Simulation summary

crystal; space group; case; theory; remark; result; experiment
wolframite-type MgWO₄; -; Ir(W), substitution level 1/8; LDA; doubtful; calculated widest gap near the Fermi level 1.282 eV; undoped MgWO4 (wolframite, P2/c): band gap = 4.06 eV (direct, optical absorption)
In₂GaAl₄P₇; Imm2; -; HSE; -; "calculated widest gap near the Fermi level 2.032 eV; calculated gap between filled and empty levels 2.032 eV"; -